Simulation summary

TiNbN2 (P4/mmm), (001) in-plane biaxial strain of -0.8% by r2SCAN => cell length a 3.046 angstrom, unit-cell parameter c 4.337 angstrom, ρ_calc 6.963 g/cm3, ⟨d_NN⟩ 2.154 angstrom, minimum first-shell coordination distance d_min of Ti 2.154 angstrom, largest Ti–ligand distance in the first coordination shell 2.169 angstrom
Mn2CuAl2Ga (I4/mmm) by PET-OMat-S (machine-learned potential) => ΔH_f -0.22 eV/atom
CsRbH2 (P4/mmm) by PET-MAD-S 1.6 (machine-learned potential) => average volume per atom 25.7 Å^3/atom
MgPbSSe (R3m), uniaxial [0001] strain of +1.2% by PET-OMat-S (machine-learned potential) => average volume per atom 23.9 Å^3/atom
Cd4SSeTe2 (I-42m) by PET-MAD-S 1.6 (machine-learned potential) => ΔH_f -0.66 eV/atom
BSiAsN4 (R3) by r2SCAN => average volume per atom 12.9 Å^3/atom
Ta3FePt (Cmme) by EAM (force field) => average volume per atom 16.1 Å^3/atom
TeAsBr (P21/m) by HSE06+D3 => average volume per atom 29.7 Å^3/atom
tantalum digermanide (Pnma) by MACE-MPA-0 (machine-learned potential) => ΔH_f -0.17 eV/atom
PtPdHgIn (Pmmm) by r2SCAN (remark: doubtful) => cell length a 3.707 angstrom, b 4.330 angstrom, unit-cell parameter c 4.395 angstrom
Ge2ZnO2Cl2 (C2/m) by HSE06 => calculated VBM–CBM gap 3.38 eV
VTi2Si2C5 (P3m1), with the lattice vectors of NbTi2Si2C5 by r2SCAN => elastic tensor component C13 85.53 GPa, elastic tensor component C33 278.3 GPa, elastic tensor component C44 47.38 GPa, highest spin magnetic moment among all atomic sites 0.576 μ_B, VRH Poisson's ratio 0.295, polycrystalline longitudinal sound velocity 8.438 km s⁻¹